At the LAK on r2SCAN geometries level, the 60 Ga atoms in In-Ga-O in the amorphous phase (In:Ga at. ratio 1:5) (defect-free, quenched sample 6) (remark: such values missed their lab check; a learned potential made the glass) shows a mean absolute C_Q(⁷¹Ga) (all sites) of 15.8 MHz, a magnitude of the ⁷¹Ga quadrupole coupling constant C_Q averaged over the 41 atoms with 4 O nearest neighbors of 16.2 MHz and a magnitude of the ⁷¹Ga quadrupole coupling constant C_Q averaged over the 19 atoms with 5 O nearest neighbors of 15.0 MHz.

According to LAK on r2SCAN geometries, the 36 Ga atoms in amorphous InGaZnO_x (In/Ga/Zn molar ratio 2/3/1) (defect-free, quenched sample 3) (remark: such values missed their lab check; a learned potential made the glass) has a mean absolute C_Q(⁷¹Ga) (all sites) of 15.0 MHz, a magnitude of the ⁷¹Ga quadrupole coupling constant C_Q averaged over the 22 atoms with 4 O nearest neighbors of 16.1 MHz and a magnitude of the ⁷¹Ga quadrupole coupling constant C_Q averaged over the 14 atoms with 5 O nearest neighbors of 13.3 MHz.

At the LAK on r2SCAN geometries level, the 36 Ga atoms in amorphous In-Ga-Zn oxide (In:Ga:Zn = 1:2:1) (defect-free, quenched sample 6) (remark: such values missed their lab check; a learned potential made the glass) shows a mean absolute C_Q(⁷¹Ga) (all sites) of 17.7 MHz, a magnitude of the ⁷¹Ga quadrupole coupling constant C_Q averaged over the 30 atoms with 4 O nearest neighbors of 17.8 MHz and a magnitude of the ⁷¹Ga quadrupole coupling constant C_Q averaged over the 6 atoms with 5 O nearest neighbors of 17.1 MHz.

At the r2SCAN with semicore states level, the 36 Ga atoms in In-Ga-O in the amorphous phase (In:Ga at. ratio 1:1) (defect-free, quenched sample 8) (remark: such values missed their lab check; a learned potential made the glass) shows a mean absolute C_Q(⁷¹Ga) (all sites) of 18.6 MHz, a magnitude of the ⁷¹Ga quadrupole coupling constant C_Q averaged over the 20 atoms with 4 O nearest neighbors of 18.7 MHz and a magnitude of the ⁷¹Ga quadrupole coupling constant C_Q averaged over the 16 atoms with 5 O nearest neighbors of 18.5 MHz.